the reaction SiH2Cl2* → SiHCl2* + H* on Si-terminated CoSi2(111) precovered with 0.7 iPr-dad per nm², 1.49 nm² cell, iPr-dad: 1,4-diisopropyl-1,4-diazabutadiene by rev-vdW-DF2 (remark: not checked against measurements) => reaction energy relative to isolated adsorbed species, without coadsorbate interactions -1.17 eV
α-cristobalite SiO2(101) slab with 4.9 single Si–OH groups per square nanometer of surface, reaction O-Mg(C5H5)* + N2H4 → O-Mg(NHNH2)* + CpH (co-reactant's ligand exchange; following O-H* + MgCp2 → O-Mg(C5H5)* + CpH; the grafted Mg is bonded to one O and one OH of the surface), A_cell = 1.63 nm² by rev-vdW-DF2//r²SCAN+rVV10 (remark: not checked against measurements; other bonds change too) => reaction energy with reactants and products at infinite separation 0.09 eV, ΔE_rxn from separated reactants to products still adsorbed on the surface -0.60 eV, E_des of the gas-phase product 0.69 eV
elementary step cyclo[CH2CH2CH2CH2CH2]* → cyclo[CH2CH2CH2CH2CH]* + H* on η2-phase CuAl(001) with mixed Al/Cu termination (lattice setting b < c < a) by r²SCAN+rVV10//rev-vdW-DF2 (remark: not checked against measurements) => reaction energy relative to isolated adsorbed species, without coadsorbate interactions -0.02 eV
the reaction Al(N(CH3)2)2(EtCp)* → Al(N(CH3)2)2* + (EtCp)* on Al-terminated NiAl(100) by RPBE//rev-vdW-DF2 (remark: this method puts whole depositions too far uphill; an adsorbate's ring lies on the surface, and has nearly left its metal) => reaction energy relative to isolated adsorbed species, without coadsorbate interactions -0.92 eV
GeS2 in the amorphous state, reaction S-S + HCl → S-Cl + H-S of one molecule with one S-S bond, representative site, S–S bond 2.06 Å, attacked S bound to 1 S and 1 Ge, leaving S bound to 1 S and 1 Ge at 95° to the bond by PBE0-D3(BJ) on r²SCAN+rVV10 geometries (remark: the same calculation in r2SCAN+rVV10 missed its lab check on reaction energies; a learned potential made the glass) => energy change on reaction, starting from the free gas and the gas-free glass (negative when favoured) 0.39 eV
the reaction SiHOC(CH3)(CHC(CH3)(O))* → SiOC(CH3)(CHC(CH3)(O))* + H* on Rh(100) by r²SCAN+rVV10//rev-vdW-DF2 (remark: not checked against measurements) => reaction energy relative to isolated adsorbed species, without coadsorbate interactions -0.42 eV
elementary step N2H4* → NH2NH* + H* on CH2CHCH2-covered Ir(211) with 1.8 preadsorbed CH2CHCH2 per nm², slab cell with a surface area of 1.09 nm² by rev-vdW-DF2 (remark: not checked against measurements) => reaction energy relative to isolated adsorbed species, without coadsorbate interactions -0.71 eV
surface step SiHCl3* → SiHCl2* + Cl* on the Ni termination of δ-Ni2Si(100) (cell axes b < a < c) covered beforehand with 2.9 CH2CHCH2 per nm², slab cell with a surface area of 1.05 nm² by r²SCAN+rVV10//rev-vdW-DF2 (remark: not checked against measurements; the layer rearranges into a higher form than its reference, and a lower one may exist; a pose with a barely broken bond is lower; an adsorbed state may be short-lived) => reaction energy relative to isolated adsorbed species, without coadsorbate interactions -0.71 eV
β-Si3N4(0001) with 6.0 NH2 and 6.0 NH per nm², reaction N-H* + N-Si(NH2)3* → (N)2Si(NH2)2* + NH3 (condensation; following N-H* + SiCl4 → N-SiCl3* + HCl and then N-SiCl3* + NH3 → N-SiCl2(NH2)* + HCl and then N-SiCl2(NH2)* + NH3 → N-SiCl(NH2)2* + HCl and then N-SiCl(NH2)2* + NH3 → N-Si(NH2)3* + HCl; the grafted Si is bonded to one NH of the surface), 1.50 nm² cell by HSE06-D3(BJ)//r²SCAN+rVV10 with a ωB97M-V cluster correction (remark: not checked against measurements) => reaction energy to the separated products 0.49 eV
reaction Cu(hfac)(cod)* + O* → Cu(cyclo[CH2CH2CHCHCH2CHCHCH])(hfac)* + OH* on Cu(111), cod: 1,5-cyclooctadiene, hfac: hexafluoroacetylacetonate by optB88-vdW//rev-vdW-DF2 (remark: this method puts whole depositions too far uphill) => reaction energy relative to isolated adsorbed species, without coadsorbate interactions -0.07 eV
reaction Mo((CH3)3CN)2(N(CH3)2)2* → Mo((CH3)3CN)2(N(CH3)2)* + N(CH3)2* on Mo/Si-terminated tetragonal MoSi2(110) by r²SCAN+rVV10//rev-vdW-DF2 (remark: this method puts whole depositions too far uphill) => reaction energy relative to isolated adsorbed species, without coadsorbate interactions -1.06 eV
SiH2I2(a) → SiHI2(a) + H(a) on Si-terminated NiSi2(111) predosed to a coverage of 6.1 I atoms/nm², slab cell with a surface area of 1.15 nm² by RPBE//rev-vdW-DF2 (remark: not checked against measurements) => reaction energy relative to isolated adsorbed species, without coadsorbate interactions 0.83 eV